Q: What does DFT-r2SCAN give for tetragonal cesium potassium magnesium fluoride Cs$_2$KMg$_2$F$_7$ (space group I4/mmm)?
A: The Cs 5p PDOS per atom integrated over occupied states is 5.9, the centre of gravity of the occupied Cs 5p states with respect to the top of the valence band is -4.82 eV, the K 3p PDOS per atom integrated over occupied states is 6.0, the centre of gravity of the occupied K 3p states with respect to the top of the valence band is -9.37 eV, the F 2p PDOS per atom integrated over occupied states is 5.8 and the centre of gravity of the occupied F 2p states with respect to the top of the valence band is -1.08 eV.